* Bi2Ge3Te6 (R-3m, no. 166): r2SCAN+rVV10 shortest Ge–Te bond length 2.98 Å, shortest Bi–Te bond length 3.04 Å
* SnBa3Sb2O9 (P-3m1, no. 164): DFT-r2SCAN shortest Sb–O bond length 2.10 Å, shortest Sn–O bond length 2.10 Å, shortest Ba–O bond length 2.96 Å
* Bi4GdO8 (Cm, no. 8): DFT-r2SCAN shortest Bi–O bond length 2.19 Å, shortest Gd–O bond length 2.32 Å
* ordered MgSe0.5S0.5 (P3m1, no. 156): DFT-r2SCAN shortest Mg–S bond length 2.45 Å, shortest Mg–Se bond length 2.54 Å
* sylvanite (AuAgTe4): r2SCAN+rVV10 shortest Au–Te bond length 2.68 Å, shortest Ag–Te bond length 2.76 Å
* zircon-type europium orthovanadate: DFT-r2SCAN shortest V–O bond length 1.71 Å, shortest Eu–O bond length 2.36 Å
* platinum cobaltate (R-3m, no. 166): r2SCAN+U shortest Co–O bond length 1.90 Å, shortest Pt–O bond length 2.00 Å
* beta-osmium tetraphosphide (P-1, no. 2): DFT-r2SCAN shortest P–P bond length 2.16 Å, shortest Os–P bond length 2.33 Å